Ti/Rh(100) interface with fcc Rh and a thin melt-quenched Ti layer, 26 atoms/nm² layer, averaged over 2 samples, 116 Å² surface cell / r2SCAN + Boltzmann transport (remark: this method missed its lab check; a learned potential made the layer; so thin a layer can crystallize, which makes the result depend on the cell; the samples are probably one ordered structure) / diffuseness 1 - p of electron scattering (share of drift momentum lost, 0 if specular): 0.682 / added resistivity times thickness per surface of a thick film: 4.54 μΩ cm nm
isolated neutral Rb–Pd atom pair, lowest-energy state found, zero impact parameter, as a function of c.m. collision energy / scalar-relativistic ωB97M-V (remark: not checked against measurements) / distance of closest approach (at 1 eV): 2.004 Å / distance of closest approach (at 3 eV): 1.854 Å / distance of closest approach (at 10 eV): 1.635 Å / distance of closest approach (at 30 eV): 1.405 Å / distance of closest approach (at 100 eV): 1.139 Å / distance of closest approach (at 300 eV): 0.909 Å
hydroxylated monoclinic HfO2(-111), with 2.3 terminal OH and 2.3 bridging OH per nm², N atom (bonded to 2 C and Hf; accepting an H bond from O) of intact adsorbed Hf(NEtMe)4, coverage 0.76 per nm² / r2SCAN on r2SCAN+rVV10 geometries / Bader charge of N (ground state): -1.26 e / Bader charge of N (with the core hole, counting its charge): -1.19 e / adsorbate's gain of Bader electrons with the core hole (which overstates the charge transfer): 0.18
gaseous AlCl2(OSiMe3)⁺, doublet, cation of: dichloro(trimethylsiloxo)aluminium / ωB97X-D3(BJ) / Hirshfeld spin population on the trimethylsiloxo ligand: 0.99
coherent Cu/TiC(100) film-substrate system, with Cu strained to the bare substrate / rev-vdW-DF2 (remark: the same calculation in r2SCAN+rVV10 missed its lab check on wetting) / energy per atom to add monolayer 1 from the unstrained bulk metal (negative if it wets): 0.69 eV / energy per atom to add monolayer 2 from the unstrained bulk metal: -0.43 eV / energy per atom to add monolayer 3 from the unstrained bulk metal: 0.24 eV / change in surface energy from the first monolayer, against the bulk metal: 1.18 J/m² / binding energy per atom of the first monolayer against free atoms (positive if bound): 2.91 eV
gas-phase reaction Si(OEt)4 → SiH(OEt)3 + MeCHO / CCSD(T)//PBE0-D3(BJ) (remark: not checked against measurements) / activation enthalpy at 298 K (one step): 310.6 kJ/mol
amorphous TiO2 with 4.1 OH per nm², tetraisopropoxohafnium adsorbed, 1.46 nm² cell, gas at 10 Pa / transition-state theory on optB88-vdW//r2SCAN+rVV10 (remark: not checked against measurements; one patch of a glass that a learned potential made) / log10 of the equilibrium fractional coverage by the intact molecule, ignoring reactions (250 °C): 0.0
CH2CCH2* on tetragonal MoSi2(110) (Mo/Si termination) / detailed balance with unit sticking on optB88-vdW//rev-vdW-DF2 (remark: the same calculation in rev-vdW-DF2 missed its lab check on binding energies) / log10 of the desorption rate constant in s⁻¹ (200 °C): -6.2 / log10 of the desorption rate constant in s⁻¹ (300 °C): -2.0 / log10 of the desorption rate constant in s⁻¹ (400 °C): 0.9
[Ni(NH2OH)2(H2O)4]^2+ + NH2OH <=> [Ni(NH2OH)3(H2O)3]^2+ + H2O (aqueous), ligand, in any protonation state: hydroxylamine / PBE0-D3(BJ)/SMD//B3LYP-D4 with 12 explicit outer waters (remark: the same calculation in ωB97M-V/SMD missed its lab check; the method's mean absolute error on like measurements is 2.2 log units) / log10 of the binding constant at 25 °C: 2.8
single H2 molecule on a pristine freestanding hexagonal SiO2 bilayer / r2SCAN+rVV10 (remark: r2SCAN+rVV10 missed its lab check on the few such cases measured) / energy relative to the free gas (at the transition state for passing through): 0.164 eV / adsorption energy (in its physisorption well, negative if bound): -0.045 eV / energy relative to the free gas (in its well within the opening): -0.123 eV / barrier to pass through the sheet from its physisorption well: 0.21 eV / barrier from its well within the opening to the highest point of its way through: 0.287 eV
m-HfO2(001) on a-SiO2, Hf atom (bonded to 7 O at 1.92 to 2.77 Å; 3.2 Å from the defect's centre; 0.6 Å into the monoclinic HfO2 from the interface) at interstitial H (charge -1; 1.2 Å into the monoclinic HfO2 from the interface) in a stack / HSE06 ΔSCF (remark: atoms' shifts narrowly missed their lab check; one small model of the interface; the frozen core made Hf's shifts 21% too large in test molecules) / core-level Hf 4f binding-energy shift (relative to the same atom without the defect): -0.34 eV
the gas-phase dissociation MoO(NMe2)⁻ → MoO⁻ + NMe2 / ωB97M-V//ωB97X-D3(BJ) (remark: not checked against measurements; a ground state's spin is unsure) / dissociation energy at 0 K: 3.24 eV
V,N-codoped t-Hf0.5Zr0.5O2 (P42/nmc) with 6.25% V on the cation sublattice and 3.12% N on the anion sublattice, fully relaxed, single Hf15Zr15V2O62N2 SQS / r2SCAN+rVV10 (remark: this method missed its lab check) / energy relative to the polar Pca21 phase: 23.7 meV per formula unit
Heusler ScNi2Ga / GGA-PBEsol (remark: not checked against measurements) / squared Drude plasma energy: 28.6 eV²
N at the coherent Rh(111)/Ru(0001) interface, 1 solute per 0.75 nm², 1:1 surface unit cell match, twist angle 0°, Ru strain -0.6% and -0.6% / r²SCAN (remark: this method missed its lab check; an idealized interface, with no sites tried inside the Ru; the host has moments that may be an artifact; the conductor would break within itself first) / Rice-Wang change in the work of separation per solute atom (negative if embrittling) (solute on the Rh fracture surface): -2.08 eV / change in the work of separation per area (solute on the Rh fracture surface): -0.44 J/m²
atomic silicon overlayer on the cobalt (0001) surface, lateral cell area: 0.85 nm² / optB88-vdW//rev-vdW-DF2 (remark: not checked against measurements; lies above a mixture of thinner and denser layers in rev-vdW-DF2) / mean formation energy per adsorbate (4.7 per nm², against SiH4(g) and H2(g)): -0.65 eV / mean formation energy per adsorbate (7.1 per nm², against SiH4(g) and H2(g)): -0.69 eV / mean formation energy per adsorbate (9.4 per nm², against SiH4(g) and H2(g)): -0.70 eV